{"compound": "Si adsorbed on free-standing single-layer InSe", "method": "rev-vdW-DF2", "remark": "the same atoms are lower as another defect; not checked against measurements", "binding energy of the free neutral atom to the sheet (positive if bound) [eV]": 1.73}